DFT results

Crystal, Space group, Theory, R at 589 nm [%], n(589 nm), Extinction coefficient κ (λ = 589 nm), n(193 nm), Extinction coefficient κ (λ = 193 nm)
Bi₂SiN₂O₂, "P3̄m1, trigonal", hybrid DFT (HSE06), 25.11, 3.008, 0.045, 2.075, 1.660
AuHg₂InS₄, "Cm, monoclinic", DFT (PBEsol), 28.21, 3.095, 0.690, 2.093, 1.749